Simulation summary

crystal, system, functional, remark, result
clean TiN(100), "reaction [C7H8N]* + MoCl5 → Cl* + [C7H8N]MoCl4* at a full inhibitor layer of p-toluidine (bound by toluidine → C7H8N* + ½ H2; 5.6 per nm²), less one molecule per cell,, 1.78 nm² surface unit cell, gas-phase pressure of 10 Pa", transition-state theory on r2SCAN+rVV10, "not checked against measurements; each molecule is taken to wait as the bound ion; from a constrained structure, not a true saddle; the adsorbed precursor is ionized, so this holds only at about one per cell; the top may be a constrained point on the way into the layer; the top of the way in, as none of the reaction's own was located; with estimated vibrations", "Arrhenius activation energy of the reaction from the adsorbed state (400 °C) 1.93 eV; log10 of the prefactor of the reaction from the adsorbed state in s⁻¹ (400 °C) 11.2; log10 of the rate constant of the reaction from the adsorbed state in s⁻¹ (400 °C) -3.3; log10 of the forward rate per site in s⁻¹, ignoring the reverse reaction (400 °C) -6.1"
α-cristobalite SiO2(101) with 4.9 Cl per nm², "reaction Cl* + RuO4 → RuO4Cl* (bound by one of its O in the place of that Cl), 1.63 nm² cell, gas at 10 Pa", transition-state theory on ωB97M-V//r2SCAN+rVV10, r2SCAN+rVV10 missed its lab check on sticking probabilities, "Arrhenius activation energy of the reaction from the adsorbed state (250 °C) 1.52 eV; log10 of the rate constant of the reaction from the adsorbed state in s⁻¹ (250 °C) -3.4; log10 of the forward rate per site in s⁻¹, ignoring the reverse reaction (250 °C) -11.6"